- PdGa5 in I4/mcm: PBE magnetic moment per atom 0.00 μB per atom